First-principles data

| Formula | Space group | Theory | Remark | Magnetic moment per atom [μ_B/atom] | measured |
|---|---|---|---|---|---|
| Cl$_2$MoO | C2/m | revPBE+D3 | - | 0.00 | - |
| strontium hexaferrite (Fe$_{12}$O$_{19}$Sr) | - | r2SCAN+rVV10 | - | 0.62 | saturation moment per atom 0.644 μB (M-type hexagonal ferrite (magnetoplumbite), 0 K) |
| D8₈ Mn$_5$Si$_3$ | - | PBE+D3 | in its own antiferromagnetic order | 0.00 | - |
| fcc Ca | - | vdW-DF3-opt2 | - | 0.00 | - |